Computed values

| compound | space group | system | method | average volume per atom [Å3/atom] |
|---|---|---|---|---|
| ZrSi2O6 | C222 | -2.4% biaxial strain in the (001) plane | LDA | 16.6 |
| Al4P3Sb | Cm | - | GGA-PBEsol | 22.4 |